ωB97M-V//r2SCAN+rVV10 gives H2 adsorbed on AlN(0001), with NH2 on three in four of the top Al atoms and NH3 on the rest, carrying the product of N-H* + Mo(NtBu)2(NMe2)2 → N-Mo(NtBu)2(NMe2)* + HNMe2 (1.00 nm² cell) (remark: not checked against measurements; the polar slab has an unscreened field; the precursor's own reaction is doubtful) a molecular adsorption energy (negative if bound) of -0.14 eV.
ωB97M-V//ωB97X-D3(BJ) gives gaseous SiF3(OCH2CF3) (name: trifluoro(2,2,2-trifluoroethoxy)silane) a O 2p share of the orbital emptied by vertical ionization of 55 %, a F 2p share of the orbital emptied by vertical ionization of 18 %, a C 2p share of the orbital emptied by vertical ionization of 15 %, a H 1s share of the orbital emptied by vertical ionization of 6 % and a root-mean-square radius of the orbital emptied by vertical ionization of 1.6 Å.